DFT results

At the r2SCAN + T-matrix and Boltzmann transport level, Au(In) in zincblende InP in F-43m (neutral defect with 2 unpaired electrons) (remark: this method missed its lab check; leaves out scattering by the defect's spin or reorientation; sensitive to a small gap between the defect's levels) shows a threshold defect concentration (10% decrease in lattice thermal conductivity κ_lat, 300 K) of 7.3e+17 cm⁻³ and a threshold defect concentration (50% decrease in lattice thermal conductivity κ_lat, 300 K) of 1.2e+19 cm⁻³.

According to r2SCAN, Os(Ga) in wurtzite GaN in P63mc (total spin moment of 2 μB in the +3 charge state and 1 μB in the +2 charge state) (remark: from an extrapolated curve; such barriers missed their lab check, and real ones can be far lower) has a classical electron capture barrier at charge +3 from the configuration coordinate diagram of 1.98 eV.

At the DD-r2SCAN level, the F(C)-Vac(Si) complex in 4H-SiC (C on h and Si on k, m = 0 μB at charge -1, m = 1 μB at charge -2, q = -2 in a metastable configuration) (remark: a lower electronic state was found; such values missed their lab check) shows a full width at half maximum of the emission band at 0 K for hole capture at charge -2 of 0.47 eV.

At the r2SCAN on r2SCAN+rVV10 geometries level, a free-standing Hf0.5Zr0.5O2 slab (parent phase: tetragonal P42/nmc, orientation: (101), cation layers: 5) (indexed using lattice parameters 3.6, 3.6 and 5.2 Å, alternating planes of hafnium and zirconium, uptake of 1 HCl per 45 Å² cell on each face) (remark: not checked against measurements) shows a surface energy per unit area (mean of both faces, relative to the crystal and free HCl at 0 K) of 0.56 J m-2, an excess energy over the bulk monoclinic (P21/c) polymorph and free HCl molecules at 0 K of 271.7 meV per cation, an E(parent bulk) − E(monoclinic P21/c bulk) of 114.1 meV per cation and a binding energy per adsorbed HCl relative to the pristine film (negative for favorable binding) of -2.015 eV.

At the r2SCAN with semicore states level, a Zn atom (bonded to 4 O at 1.91 to 2.08 Å) (the lower in coupling of 2 such) in In-Zn-O in the amorphous phase (In:Zn at. ratio 1:2) (pristine structure from quench run 2) (remark: such values missed their lab check; a learned potential made the glass) shows a ⁶⁷Zn C_Q of -24.4 MHz.

At the r2SCAN level, interstitial F (F(i)) diffusion in rocksalt MgO (path: the lowest for long-range travel, charge +1) (remark: a rival form or path lies close; not checked against measurements) shows an E_m(ΔV/V_0 = -1.5%, hydrostatic strain) of 2.268 eV, an E_m(ΔV/V_0 = +1.5%, hydrostatic strain) of 2.251 eV, a diffusion barrier with -2% equibiaxial strain applied in the (001) plane (most favourable orientation) of 2.143 eV, a diffusion barrier with +2% equibiaxial strain applied in the (001) plane (most favourable orientation) of 2.056 eV, a minimum hopping barrier among orientations at ε = -1% under uniaxial stress σ ∥ [110] of 2.275 eV and a minimum hopping barrier among orientations at ε = +1% under uniaxial stress σ ∥ [110] of 2.192 eV.

At the rev-vdW-DF2 with spin-orbit coupling level, the AbA BcB CbC polytype of 3-layer MoSe2 (stacking notation starts at the bottom, capitals mark anions) (remark: not checked against measurements) shows a difference in mean electrostatic potential at the atomic sites (layer 2 minus layer 1, counted from the bottom) of -42.7 mV and a difference in mean electrostatic potential at the atomic sites (layer 3 minus layer 2, counted from the bottom) of -11.3 mV.

At the HSE06 level, N on O's site in monoclinic ZrO2 in P21/c (in its lowest form at each charge) (remark: not checked against measurements) shows a V_rel (q = +2, E_F = VBM) of 3.6 Å3 and a relaxation volume at charge +2, Fermi level at the bottom of the conduction band of 2.4 Å3.

At the r2SCAN+rVV10 level, polar orthorhombic (Pca21) Hf0.5Zr0.5O2 with Be on 3.12% of the cation sites and compensating vacancies on 1.56% of the O sites ((111) film at +2% biaxial strain, one quasi-random Zr16Hf15BeO63 cell, single domain, axis 1 the long one and 3 along the polarization as counted from fluorite) (remark: not checked against measurements) shows a C11 of 289 GPa, a C22 of 376 GPa, a C33 of 370 GPa, a C23 of 115 GPa, a C13 of 80 GPa and a C12 of 108 GPa.

According to PBEsol on r2SCAN geometries, Co diffusion via vacancies in RuTi in Pm-3m (substituting for Ru, as a complex with a vacant Ru site) (remark: not checked against measurements; an upper bound; activation energies built on it missed their lab check) has a migration energy for three-dimensional diffusion of 4.19 eV and a maximum saddle-point energy of the dopant-moving jumps, with the lowest dopant–vacancy pair as zero of 3.24 eV.

According to transition-state theory on rev-vdW-DF2//r2SCAN+rVV10, the reaction O-H* + Hf(OtBu)4 → O-Hf(OtBu)3* + tBuOH (Hf(OtBu)4 = tetrakis(tert-butoxo)hafnium) at a full inhibitor layer of butanethiol (bound by BuSH + OH* → C4H9S* + H2O; 3.3 per nm²), less one molecule per cell, on amorphous HfO2 with 6.7 OH/nm² (lateral cell area 1.19 nm², under 10 Pa of gas) (remark: not checked against measurements; an unconfirmed saddle; crowded by its periodic images; one patch of a glass that a learned potential made; with estimated vibrations) has an Arrhenius activation energy of the reaction from the adsorbed state at 250 °C of 0.40 eV and a log10 of the forward rate constant from the adsorbed state (s⁻¹) at 250 °C of 6.5.

At the ωB97X-D3(BJ) level, gaseous InH3(NH3)⁻ (doublet, in loosely held pieces, anion of: amminetrihydridoindium) shows a vibrational zero-point energy of 1.402 eV, a lowest harmonic frequency of 66 cm^-1 and an ω_max (harmonic) of 3592 cm^-1.

At the LAK level, PbNb3S6 in P63/mcm (crystal structure from r2SCAN) shows an areal ballistic conductance for transport normal to the (0001) plane of 0.0486 ×10¹⁵ S/m², an areal ballistic conductance for transport normal to the (10-10) plane of 0.241 ×10¹⁵ S/m², an areal ballistic conductance for transport normal to the (11-20) plane of 0.242 ×10¹⁵ S/m² and an areal ballistic conductance for transport normal to the (10-11) plane of 0.228 ×10¹⁵ S/m².

According to r2SCAN with HSE06 band edges, In(Hf) in hafnon (HfSiO4) (under the most favourable growth conditions for the dopant, Δμ_In = -2.98 eV and Δμ_Hf = -9.33 eV relative to the elemental phases) (remark: not checked against measurements) has a defect formation energy of the +1 charge state for E_F at the valence band edge of 2.73 eV, a defect formation energy of the -1 charge state for E_F at the valence band edge of 3.43 eV and a formation energy for E_F in the middle of the band gap of -0.19 eV.

According to r2SCAN, an O atom (bonded to 1 In and 3 Zn; 2.78 Å from the defect) at an O vacancy holding two H (charge 0; as two H on metals; the missing O was bonded to 3 In; nearest metals In at 2.0 Å, In at 2.4 Å, In at 2.5 Å, In at 2.6 Å and In at 3.1 Å) in amorphous In-Ga-Zn-O (In:Ga:Zn = 5:1:6) (remark: such values missed their lab check; a learned potential made the glass; includes a lasting rearrangement of the glass) has a ¹⁷O quadrupole coupling C_Q (eQV_zz/h) of -1.97 MHz and a η (EFG) of 0.62.

According to r2SCAN, Si substituting for Mo at the coincidence interface of tetragonal MoSi2(110) with TiN(001) (antisite coverage of 1 per 1.06 nm², lattice matching 6:12 (surface cells), θ = 1.7°, ε(TiN) = 2.7%, -3.8%) (remark: this method missed its lab check; an idealized interface, with no sites tried inside the TiN) has a Rice–Wang change in the work of separation per antisite atom on the TiN fracture surface (negative if embrittling) of 0.08 eV and a ΔW_sep/A, antisite atom on the TiN fracture surface of 0.01 J m-2.

At the ωB97X-D3(BJ) level, gaseous TaF4(NHMe) (name: tetrafluoro(methylamido)tantalum) shows a Ta Hirshfeld charge of 0.94 e, a q_Hirshfeld per F atom of -0.22 e and a Hirshfeld charge on the methylamido ligand of -0.04 e.

According to RPBE//r2SCAN+rVV10, the reaction Ca* + 2 F* + HCl(g) → Ca vacancy + CaFCl(g) + HF(g) at a top Ca atom (originally bonded to 7 F) on CaF2 (111) (A = 1.52 nm² per surface cell) (remark: r2SCAN+rVV10 missed its lab check on which materials etch) has a ΔE_overall per atom removed of 4.55 eV.

At the DD-PBE0 + transition-state theory with r2SCAN prefactors level, interstitial hydrogen in amorphous indium gallium oxide (In:Ga = 1:1) (mean value over the sites) (remark: a learned potential made the glass; not checked against measurements) shows a base-10 logarithm of the transition-state-theory rate (per second) of the lowest-barrier proton migration step to another O, q = +1, 100 °C of 4.2, a base-10 logarithm of the transition-state-theory rate (per second) of the lowest-barrier proton migration step to another O, q = +1, 250 °C of 6.6 and a base-10 logarithm of the transition-state-theory rate (per second) of the lowest-barrier proton migration step to another O, q = +1, 400 °C of 7.9.

At the TASK level, a Ga dangling bond (backed by three N) with added Cl near the interface of Al2SiO5 on GaN(0001) (0.8 Å deep in GaN, interface 1, Ga-face (0001) GaN/Al2SiO5) (remark: one site in one model; a metastable level in HSE06; a lower structure may be missing; the passivant also bonds to other atoms; includes a wider rearrangement of the stack; the same calculation in HSE06 missed its lab check) shows a (+2/+1) charge transition level above the VBM of GaN of 0.30 eV.

According to transition-state theory on r2SCAN+rVV10, methylsilane adsorbed on methylated amorphous SiO2 (a model of SiOCH), with 2.8 Si-CH3 and 1.4 OH per nm² (1.45 nm² cell) (remark: not checked against measurements; one patch of a glass that a learned potential made; the slab may have a lower form) has an activation energy for molecular desorption from the Arrhenius equation at 250 °C of 0.29 eV, a log10 of the pre-exponential for desorption of the adsorbed molecule without reaction, in s⁻¹, at 250 °C of 15.0, a log10 of the rate constant for non-dissociative desorption in s⁻¹ at 150 °C of 11.5, a log10 of the rate constant for non-dissociative desorption in s⁻¹ at 250 °C of 12.2, a log10 of the rate constant for non-dissociative desorption in s⁻¹ at 350 °C of 12.6 and a log10 of the rate constant for non-dissociative desorption in s⁻¹ at 450 °C of 12.9.

At the B2GP-PLYP-D3(BJ)//ωB97X-D3(BJ) level, the gas-phase dissociative electron attachment e⁻ + RuCp(CO) → Ru(CO)⁻ + Cp (remark: not checked against measurements; spin-contaminated) shows a thermochemical threshold E_th(0 K) of 2.67 eV.

According to optB88-vdW//rev-vdW-DF2, Al(C2H5)(acac)* → Al(C2H5)* + acac* on NiAl(110) (Al/Ni termination) (acac: acetylacetonate) (remark: this method puts whole depositions too far uphill) has a reaction energy E_rxn, non-interacting separate adsorbates of 0.86 eV.

At the LDA level, a 4-layer stack of H-MoTe2 in AbA CaC AbA BcB stacking (stacking notation starts at the bottom, capitals mark anions) (remark: not checked against measurements; the LDA lacks long-range dispersion) shows an E_b per interface of 13.61 meV/Å².

According to harmonic transition-state theory on rev-vdW-DF2, the surface reaction C2H4_ads → CH2CH_ads + H_ads on single-crystal Co(0001) (remark: this method missed its lab check on barriers) has a log10 of the forward rate constant in s⁻¹ at 200 °C of 8.7, a log10 of the forward rate constant in s⁻¹ at 300 °C of 9.5, a log10 of the forward rate constant in s⁻¹ at 400 °C of 10.0, a log₁₀(k_−1/s⁻¹), reverse step, per site with θ = 1 for each reacting adsorbate, T = 300 °C of 8.8 and a log10 of the reactive uptake coefficient per gas-surface collision at T = 300 °C of 0.0.

At the r2SCAN+rVV10 level, polar orthorhombic (Pca21) ZrO2 with Sc on 6.25% of the cation sites and compensating vacancies on 1.56% of the O sites ((001) film at 0% biaxial strain, one quasi-random Zr30Sc2O63 cell, lowest unconstrained path found for polarization reversal in 32 formula units) shows a volume per cation site at the transition state of 33.93 Å3 and a calculated VBM–CBM gap (at the transition state) of 3.99 eV.

At the r2SCAN+rVV10 level, perovskite PrScO3 (stress-free, space group Pnma) (remark: not checked against measurements) shows an average Pr bond length of 2.489 Å, a shortest nearest-neighbour bond length at Pr sites of 2.361 Å, an ECN of Pr of 6.6, a maximum deviation of praseodymium from its ideal crystallographic position of 0.32 Å, an average Sc bond length of 2.098 Å and a shortest nearest-neighbour bond length at Sc sites of 2.089 Å.

At the HSE06 level, Ge(Ga) in alpha-Ga2O3 in R-3c (defect charge of +1) shows an on-site force constant of Ge along the softest direction of 24.7 eV/Å², a middle eigenvalue of the on-site force-constant matrix of Ge of 28.6 eV/Å² and a Ge self-force constant along the stiffest principal axis of 28.6 eV/Å².

At the HSE06 on r2SCAN geometries level, an O atom (bonded to 2 In and 2 Zn at 1.96 to 2.24 Å) in amorphous InGaZnO4 (cooled at 270 K/ps) (defect-free, quenched sample 4) (remark: such values missed their lab check; a learned potential made the glass) shows a ¹⁷O quadrupole coupling C_Q (eQV_zz/h) of 2.22 MHz.

At the LAK on r2SCAN geometries level, an O atom (neighbours Zn at 1.99 Å (which has 4 O), Zn at 2.01 Å (4 O), In at 2.13 Å (6 O), In at 2.24 Å (5 O); 3.48 Å from the defect) at an O vacancy holding one H (charge 0; as H on metal; the missing O was bonded to 2 In, 1 Ga and 1 Zn; nearest metals In at 1.7 Å, In at 1.8 Å, Ga at 2.5 Å, Zn at 2.6 Å and Zn at 3.2 Å) in amorphous In-Ga-Zn-O (In:Ga:Zn = 2:1:3) (remark: not checked against measurements; a learned potential made the glass; this form is never the stable one in HSE06) shows an isotropic ¹⁷O hyperfine constant a_iso of -28.8 MHz, a ¹⁷O HFC tensor principal value of least magnitude of -19.6 MHz, a principal ¹⁷O HFCC (middle in magnitude) of -19.8 MHz and a ¹⁷O hyperfine principal value (largest in magnitude) of -46.9 MHz.

At the transition-state theory on HSE06-D3(BJ)//r2SCAN+rVV10 level, the reaction N-H* + MoO2Cl2 → N-MoO2Cl* + HCl at a full inhibitor layer of CF3COOH (bound by CF3COOH + NH2* → C2O2F3* + NH3; 3.4 per nm²) on NH2/NH-terminated amorphous Si3N4 (4.3 NH2/nm², 4.3 NH/nm²) (lateral cell area 1.16 nm², under 10 Pa of gas) (remark: not checked against measurements; its edge-sharing tetrahedra may be unusually reactive; one patch of a glass that a learned potential made; the slab has a lower form; with estimated vibrations) shows an Arrhenius activation energy of the reaction from the adsorbed state at 400 °C of 1.43 eV, a log10 of the forward rate constant from the adsorbed state (s⁻¹) at 400 °C of 2.5, a log10(k_−1/s⁻¹) for the reverse step at 400 °C of 10.5 and a log10 of the reaction probability per surface collision at 400 °C of -9.1.

According to binary-encounter-Bethe (BEB) theory on Hartree-Fock orbitals with an ωB97M-V threshold, gaseous Ru(acac)(CO)2 (name: (acetylacetonato)dicarbonylruthenium) (remark: not checked against measurements; Hartree-Fock's electronic state may differ from DFT's) has a total electron-impact ionization cross section at 10 eV of 0.279 Å², a total electron-impact ionization cross section at 12 eV of 1.01 Å², a total electron-impact ionization cross section at 15 eV of 2.56 Å², a total electron-impact ionization cross section at 20 eV of 6.65 Å², a total electron-impact ionization cross section at 30 eV of 14.0 Å² and a total electron-impact ionization cross section at 50 eV of 21.0 Å².